Calculated properties

reaction RuO3(OH)* + H* → RuO3* + H2O* on the Ru(0001) surface / optB88-vdW//rev-vdW-DF2 (remark: this method puts whole depositions too far uphill) / reaction energy (each species adsorbed separately): 0.11 eV
*BHF2 → *BHF + *F over Mo(110) / r2SCAN+rVV10//rev-vdW-DF2 (remark: not checked against measurements) / reaction energy (each species adsorbed separately): -0.30 eV
amorphous Al2O3 surface bearing 7.2 OH groups per nm², reaction [C2H5O]* + Hf(NMe2)4 → NMe2* + [C2H5O]Hf(NMe2)3 (Hf(NMe2)4 = tetrakis(dimethylamido)hafnium) at a full inhibitor layer of ethanol (bound by EtOH + OH* → C2H5O* + H2O; 5.4 per nm²), less one molecule per cell,, 1.11 nm² periodic slab model / ωB97M-V//r2SCAN+rVV10 (remark: not checked against measurements; one patch of a glass that a learned potential made; the slab has a lower form) / reaction energy (from the separated reactants to the adsorbed products): -0.74 eV
the reaction O2* → 2 O* on Ir(111) precovered with 1.9 (EtCp) per nm², 1.61 nm² cell / rev-vdW-DF2 (remark: not checked against measurements) / reaction energy (each species adsorbed separately): -2.32 eV
amorphous SiO2 surface bearing 4.1 OH groups per nm², reaction O-H* + MoO2Cl2 → O-MoO2Cl* + HCl at a full inhibitor layer of 1,3-diisopropylimidazol-2-ylidene (bound by IiPr + H* → C9H17N2*; 0.7 per nm²), 1.45 nm² periodic slab model / ωB97M-V//r2SCAN+rVV10 (remark: not checked against measurements; one patch of a glass that a learned potential made; the slab has a lower form) / reaction energy (from the separated reactants to the separated products): -0.90 eV
the reaction CCHCHCHCCH2CH2CO* + O* → CCHCHCHCCHCH2CO* + OH* on Rh(211) / RPBE//rev-vdW-DF2 (remark: not checked against measurements) / reaction energy (each species adsorbed separately): -0.14 eV
the reaction ZrI4* + SiH3* → ZrI3* + SiH3I* on Si-terminated ZrSi2(021) (axes c < a < b) / r2SCAN+rVV10//rev-vdW-DF2 (remark: this method puts whole depositions too far uphill) / reaction energy (each species adsorbed separately): 1.06 eV
bare copper(110), reaction HfCl4 → HfCl3* + Cl*, 1.08 nm² periodic slab model / rev-vdW-DF2//r2SCAN+rVV10 (remark: not checked against measurements) / reaction energy (from the separated reactants to the adsorbed products, with the surface annealed): -1.36 eV
the reaction CHOH* → CH* + OH* on Si-terminated C49-TiSi2(021) (axes a < c < b) / rev-vdW-DF2 (remark: not checked against measurements) / reaction energy (each species adsorbed separately): -2.17 eV
amorphous Si3N4 film surface with NH2 and NH site densities of 4.3 and 4.3 nm⁻², respectively, reaction AcOH → OAc* + H* (by O-H scission, opening one of the surface's Si-N bonds; AcOH = acetic acid), 1.16 nm² periodic slab model / optB88-vdW//r2SCAN+rVV10 (remark: not checked against measurements; its edge-sharing tetrahedra may be unusually reactive; one patch of a glass that a learned potential made; the slab has a lower form) / reaction energy (from the separated reactants to the adsorbed products): -1.29 eV
CH3C(O)CHC(CH2)O* dissociation to CH3C(O)CHCCH2* + O* on Si-terminated IrSi(011) (cell axes ordered b < a < c) / RPBE//rev-vdW-DF2 (remark: not checked against measurements) / reaction energy (each species adsorbed separately): 0.71 eV
amorphous Si2N2O, reaction Si-N + HF → Si-F + H-N of one molecule with one Si-N bond, at one 1.63 Å bond picked for a low transition state, with the attacked Si bonded to 3 N and 1 O, and the leaving N to 2 Si at an angle of 126° to the bond / rev-vdW-DF2 on r2SCAN+rVV10 geometries (remark: the same calculation in r2SCAN+rVV10 missed its lab check on reaction energies; a learned potential made the glass; the molecule splits at another bond first; the attacked bond doesn't fully break) / reaction energy (from the free gas and the empty glass, negative if favourable): -0.72 eV
CH3NH2* → CH3NH* + H* on Al/Ir-terminated IrAl(110) / optB88-vdW//rev-vdW-DF2 (remark: not checked against measurements) / reaction energy (each species adsorbed separately): -0.16 eV
Si(001)-(2×1), bare except at the reaction site, reaction PH2* → PH* + H* (decomposition of an adsorbed fragment; the group's H moves to a surface Si atom that is two bonds from its site, and its P atom bonds to a surface Si atom that is two bonds from its site) at the two atoms of one dimer (Si-PH2 and Si-H), 2.36 nm² simulation cell / RPBE//r2SCAN+rVV10 (remark: not checked against measurements; a bare dimer is flat rather than buckled in some state; its electronic state is in doubt) / reaction energy: -0.06 eV
*CHCHCHCHCHCH → *CHCHCHCHCHC + *H over Ni(111) / r2SCAN+rVV10//rev-vdW-DF2 (remark: not checked against measurements) / reaction energy (each species adsorbed separately): 0.02 eV
cyclo[CH(SiCl2)CHCHCHCH](ad) → Cp(ad) + SiCl2(ad) on Ni2Si(100) (δ phase, Ni-terminated, b < a < c) / optB88-vdW//rev-vdW-DF2 (remark: not checked against measurements) / reaction energy (each species adsorbed separately): 0.37 eV
silicon-rich hydrogenated amorphous silicon nitride (SiN:H) with 13% H (modelled as Si52N56H16), reaction Si-N + H2O → Si-OH + H-N of one molecule with one Si-N bond, at one 1.75 Å bond picked for a low transition state, with the attacked Si bonded to 3 N and 1 Si, and the leaving N to 1 H and 2 Si at angles of 109° and 123° to the bond / rev-vdW-DF2 on r2SCAN+rVV10 geometries (remark: the same calculation in r2SCAN+rVV10 missed its lab check on reaction energies; the glass is a bond-switching model; the attacked bond doesn't fully break) / reaction energy (from the free gas and the empty glass, negative if favourable): -0.99 eV
the reaction COH* → CO* + H* on Al/Ni-terminated NiAl(110) / RPBE//rev-vdW-DF2 (remark: not checked against measurements) / reaction energy (each species adsorbed separately): -1.15 eV
otherwise H-terminated Si(001)-(2×1), reaction AsH2* + H* → AsH* + H2(g) (elimination from an adsorbed fragment; the group's H leaves with the other site's H) at neighbouring atoms of two dimers in one row (Ge-AsH2 and Ge-H), 2.36 nm² simulation cell / HSE06-D3(BJ)//r2SCAN+rVV10 (remark: not checked against measurements) / reaction energy (to the separated products): 1.08 eV
SiClOH* → SiOH* + Cl* on Ru/Si-terminated RuSi(110) with the CsCl structure / r2SCAN+rVV10//rev-vdW-DF2 (remark: not checked against measurements) / reaction energy (each species adsorbed separately): 0.43 eV
ALD surface step Hf(N(CH3)2)(NH3)* → Hf(NH3)* + N(CH3)2* on the Hf/N-terminated HfN(100) slab / r2SCAN+rVV10//rev-vdW-DF2 (remark: this method puts whole depositions too far uphill; the program warned about an electronic state) / reaction energy (each species adsorbed separately): 0.82 eV
the reaction H2* + Cl* → HCl* + H* on Si-terminated tetragonal WSi2(112) / RPBE//rev-vdW-DF2 (remark: not checked against measurements) / reaction energy (each species adsorbed separately): 0.77 eV
elementary step AlH(CH3)2* + TiI4* → AlH(CH3)2I* + TiI3* on the Al-terminated (110) surface of γ-TiAl / optB88-vdW//rev-vdW-DF2 (remark: this method puts whole depositions too far uphill; an adsorbed state has a lower form, perhaps behind a barrier; an adsorbate has partly split) / reaction energy (each species adsorbed separately): -1.26 eV
CHCHCHCHCH* → CHCHCCHCH* + H* on the Si-terminated NiSi2(111) surface / rev-vdW-DF2 (remark: not checked against measurements) / reaction energy (each species adsorbed separately): -0.17 eV
SiH3I* → SiH3* + I* on the Si-terminated TaSi2(10-12) surface / RPBE//rev-vdW-DF2 (remark: not checked against measurements; the surface itself rearranges) / reaction energy (each species adsorbed separately): -1.05 eV
SiHF2* dissociation to SiF2* + H* on Si-terminated PtSi(011) (cell axes ordered b < a < c) / r2SCAN+rVV10//rev-vdW-DF2 (remark: not checked against measurements) / reaction energy (each species adsorbed separately): -0.38 eV
hydrogenated amorphous silicon carbonitride (SiCN:H) with 39% H (modelled as Si36N22C28H54), reaction Si-H + H2 → Si-H + H2 of one molecule with one Si-H bond, at one 1.48 Å bond picked for a low transition state, with the attacked Si bonded to 1 H and 3 C, and the leaving H to 1 Si / rev-vdW-DF2 on r2SCAN+rVV10 geometries (remark: the same calculation in r2SCAN+rVV10 missed its lab check on reaction energies; the glass is a bond-switching model; an exchange, so it measures only a rearrangement of the glass) / reaction energy (from the free gas and the empty glass, with the by-product removed to the gas, negative if favourable): 0.00 eV
SiClCH3(ads) → SiCH3(ads) + Cl(ads) on hexagonal MoSi2(10-11) (Si termination) / r2SCAN+rVV10//rev-vdW-DF2 (remark: not checked against measurements) / reaction energy (each species adsorbed separately): -0.58 eV
hydrogen-containing amorphous carbon (36 at.% H, cell formula C96H54), reaction C=C + HF → C(F)-CH of one molecule with one C=C bond, 3-bond average, typical sites / r2SCAN on r2SCAN+rVV10 geometries (remark: the same calculation in r2SCAN+rVV10 missed its lab check on reaction energies; the glass is a bond-switching model) / reaction energy (from the free gas and the empty glass, negative if favourable): 0.28 eV
reaction Ta(N(CH3)2)4(NH)* → Ta(N(CH3)2)4* + NH* on N-terminated ε-TaN(10-11) / optB88-vdW//rev-vdW-DF2 (remark: this method puts whole depositions too far uphill) / reaction energy (each species adsorbed separately): -0.52 eV
COOH* → CO2* + H* on the Al-terminated θ-CuAl2(001) surface / rev-vdW-DF2 (remark: not checked against measurements) / reaction energy (each species adsorbed separately): -0.67 eV
dissociation step *CH3C → *CH3 + *C on the (111) facet of Pt / r2SCAN+rVV10//rev-vdW-DF2 (remark: not checked against measurements) / reaction energy (each species adsorbed separately): 0.73 eV